non-crystalline InGaZnO₄, Ga atom (bonded to 4 O; 3.80 Å from the defect) at an O vacancy (charge +2; the missing O was bonded to 2 Ga and 1 Zn; nearest metals Ga at 1.6 Å, Zn at 1.9 Å, Zn at 2.5 Å, Ga at 2.8 Å and Zn at 3.1 Å) by LAK on r2SCAN geometries (remark: such values missed their lab check; a learned potential made the glass; includes a lasting rearrangement of the glass) → gallium-71 quadrupolar coupling C_Q 14.7 MHz